Simulation summary

r²SCAN gives the point defect Cu_Ge in germanium diselenide (GeSe2) (space group No. 122) (1/10 substitution) a cell parameter a of 5.941 Å, a cell parameter along the c axis of 9.356 Å, an average nearest-neighbor distance at the 4-coordinate dopant site of 2.341 Å and a volume change per atom of -2.439 %.

PBEsol predicts that Hg2Tl4SeO (space group No. 10) has a cell parameter a of 7.098 Å, a cell length b of 3.918 Å, a cell parameter along the c axis of 8.064 Å, a mass per unit volume of 10.10 g/cm3, an average nearest-neighbour interatomic distance of 2.797 Å and an average nearest-neighbor distance around Se (CN = 6) of 2.957 Å.

r2SCAN+D3(BJ) gives the point defect Li_W in 2H-tungsten diselenide (1/18 substitution) a cell parameter a of 3.316 Å, a cell parameter along the c axis of 12.98 Å, an average nearest-neighbor distance at the 6-coordinate dopant site of 2.582 Å and a volume change per atom of 0.475 %.

r²SCAN predicts that Ta substituting for Zr in ZrTiMo2C4 (space group P-1) (1 in 4) has a cell parameter a of 3.100 Å, a cell length b of 5.412 Å, a cell parameter along the c axis of 5.446 Å, an average nearest-neighbor distance at the 6-coordinate dopant site of 2.212 Å and a volume change per atom of -0.976 %.

r²SCAN predicts that tetragonal AIS has a cell parameter a of 5.892 Å, a cell parameter along the c axis of 11.33 Å, a mass per unit volume of 4.842 g/cm3, an average nearest-neighbour interatomic distance of 2.500 Å and an average nearest-neighbor distance around In (CN = 4) of 2.480 Å. Experimentally, it has a = 5.828, c = 11.19 Å (chalcopyrite, L.T., 298 K) and a density of 4.97 g/cm³ (chalcopyrite).

r²SCAN predicts that BaAlP2O8 (space group No. 164) has a cell parameter a of 5.068 Å, a cell parameter along the c axis of 7.291 Å, a mass per unit volume of 3.627 g/cm3, an average nearest-neighbour interatomic distance of 1.671 Å and an average nearest-neighbor distance around P (CN = 4) of 1.527 Å.

r²SCAN predicts that S substituting for As in chalcopyrite CdGeAs2 (space group I-42d) (1 in 16) has a cell parameter a of 5.976 Å, a cell parameter along the c axis of 11.34 Å, an average nearest-neighbor distance at the 4-coordinate dopant site of 2.564 Å and a volume change per atom of 0.234 %.

r²SCAN gives Sc2AsSb (space group P4/mmm) a cell parameter a of 4.024 Å, a cell parameter along the c axis of 5.695 Å, a mass per unit volume of 5.161 g/cm3, an average nearest-neighbour interatomic distance of 2.845 Å and a minimum interatomic distance of 2.845 Å.

HSE06 gives AuGaS2 (space group No. 9) a cell parameter a of 8.622 Å, a cell length b of 8.729 Å and a cell parameter along the c axis of 6.361 Å.

r²SCAN gives W substituting for Nb (site 1 of 4) in Ta2Nb7 (space group C2/m) (1 in 28) a cell parameter a of 13.65 Å, a cell length b of 4.673 Å, a cell parameter along the c axis of 5.451 Å, an average nearest-neighbor distance at the 8-coordinate dopant site of 2.823 Å and a volume change per atom of -0.401 %.

r²SCAN predicts that the point defect La_Ti in ilmenite-type nickel(II) titanate (1/8 substitution) (remark: not the ground state) has a cell parameter a of 5.112 Å, a cell parameter along the c axis of 13.63 Å, an average nearest-neighbor distance at the 6-coordinate dopant site of 2.431 Å and a volume change per atom of 2.800 %.

PBEsol predicts that YZn2Sn2 (space group No. 63) has a cell parameter a of 4.321 Å, a cell length b of 22.02 Å, a cell parameter along the c axis of 4.321 Å, a mass per unit volume of 7.383 g/cm3, an average nearest-neighbour interatomic distance of 2.830 Å and a minimum interatomic distance of 2.563 Å.